Simulation summary

formula	symmetry	system	theory	remark	result
amorphous In-Zn mixed oxide with a molar In-to-Zn ratio of 1:1	-	O atom (bonded to 4 In; 3.31 Å from the defect) at interstitial H (charge +1; as a hydroxyl; nearest metals In at 2.6 Å, In at 2.6 Å, In at 2.8 Å, Zn at 2.9 Å and Zn at 3.1 Å)	LAK on r²SCAN geometries	such values missed their lab check; a learned potential made the glass	quadrupole coupling C_Q of ¹⁷O 2.34 MHz
SiHCl3 adsorbed on Ru/Si-terminated CsCl-type RuSi(110) precovered with 6.2 CO per nm²	-	0.97 nm² of surface per periodic cell	rev-vdW-DF2	-	net Bader charge on the adsorbate -0.01 e; work function change on adsorption -0.01 eV; highest harmonic wavenumber of the adsorbate 2213 cm-1
RhAl (rhodium aluminide)	Pm$\bar{3}$m	P at a vacancy trap on the Rh sublattice, P coordination: 8 Al + 6 Rh	DFT (r2SCAN)	-	shortest P-Al distance 2.60 Å; shortest P-Rh distance 3.01 Å; distance of P from the nearest ideal Rh site (a vacated one) 0.00 Å
Ru(0001)-p(2×2)-O (θ = 1/4, hcp sites)	-	Si atom (in CH3ClSi; bonded to C and Cl, and to O and Ru of the surface) of reacted SiMeCl3 (split into CH3ClSi (on O and Ru) and 2 × Cl (on Ru)), coverage 0.99 × 10¹⁴ cm⁻²	r²SCAN on r²SCAN+rVV10 geometries	other products may be lower	Bader charge of Si (ground state) 2.27 e; Bader charge of Si (with the core hole, counting its charge) 1.57 e; adsorbate's gain of Bader electrons with the core hole (which overstates the charge transfer) 1.21
gas-phase protolysis Ti(N(CH3)2)2Cl2 + N2H4 → Ti(N(CH3)2)2(NH2NH)Cl + HCl	-	-	PBE0-D3(BJ)//ωB97X-D3(BJ)	the same calculation in ωB97M-V missed its lab check on activation energies; DFT didn't confirm the whole path	transition-state enthalpy at 298 K (relative to the separated reactants, singlet path, step 1 of 2) 4.4 kJ/mol
initially bare CoSi2(111), ending in a Si-Co-Si trilayer, after adsorbing 8.2 I per nm²	-	1.10 nm² cell	RPBE//r²SCAN+rVV10	-	work function 3.85 eV; change in work function from the unmodified surface -1.20 eV
Y/V co-substituted ZrO$_{2}$ (monoclinic, P21/c) with cation fractions of 6.25% and 6.25%, respectively	-	cell and ions relaxed to zero stress, single Zr$_{28}$Y$_{2}$V$_{2}$O$_{64}$ SQS cell	DFT (PBEsol)	not checked against measurements	energy relative to the polar Pca21 phase -40.2 meV per formula unit
the gas-phase abstraction Pt(CH3)2(cod) + NH2 → Pt(CH2)(CH3)(cod) + NH3	-	cod: 1,5-cyclooctadiene	transition-state theory with Eckart tunneling on r²SCAN-D4//ωB97X-D3(BJ)	not checked against measurements	log10 of the rate constant in cm³ molecule⁻¹ s⁻¹ (100 °C, high-pressure limit) -13.4; log10 of the rate constant in cm³ molecule⁻¹ s⁻¹ (200 °C, high-pressure limit) -13.4; log10 of the rate constant in cm³ molecule⁻¹ s⁻¹ (300 °C, high-pressure limit) -13.4; log10 of the rate constant in cm³ molecule⁻¹ s⁻¹ (400 °C, high-pressure limit) -13.3
(0001) surface of α-quartz SiO$_{2}$, originally bare and siloxane-terminated, then dosed with 3.5 HCl per nm²	-	recoil ejection of OH from the surface, T = 0 K, supercell area 1.44 nm², one trajectory following a 6.983 eV outward normal recoil of the whole OH species, with its O atom 0.72 Å deeper than the topmost atom and 1 O–Si bond to the surface	r²SCAN molecular dynamics	-	gain in potential energy (at 6.38 fs) 1.96 eV; gain in potential energy (at 14.39 fs) 4.01 eV; gain in potential energy (at 24.89 fs) 5.36 eV; gain in potential energy (at 41.39 fs) 5.91 eV; gain in potential energy (at 62.39 fs) 6.28 eV
O-deficient orthorhombic Pca2_1 HfO$_{2}$ with uncompensated vacancies on 3.12% of the O sites	-	Hf$_{32}$O$_{62}$ supercell in its lowest-energy orientation, clamped to the 0% biaxially strained (111) plane of the polar phase	HSE06 on r²SCAN+rVV10 geometries	not checked against measurements	energy relative to the polar Pca21 film 0.0 meV per formula unit
unpassivated β-Ga$_{2}$O$_{3}$ (010) surface	-	etch step PF3(g) → F (on 2 Ga) + PF2 (on 1 Ga and 1 O), with the surface's Ga-O parted (PF3 breaking its P-F bond), computational cell spanning 1.37 nm² in the surface plane	HSE06-D3(BJ)//r²SCAN+rVV10	not checked against measurements; the path starts from an adduct; the saddle covers only a later part of the step; the saddle covers only part of the step; the surface is metastable, as it has a lower form	reverse barrier 2.01 eV
otherwise bare InAs(110)	-	reaction PH3(g) + Cl* → PH2* + HCl(g) (exchange with a surface group; the molecule's H atom bonds to the surface group's Cl atom, and the rest of the molecule stays on the surface) at a surface In atom, neighbouring As atom carrying H, lateral cell area 1.57 nm²	RPBE//r²SCAN+rVV10	not checked against measurements; no saddle was found; the barrier may be largely the molecule's release from another site	activation barrier (from the adsorbed state) 1.26 eV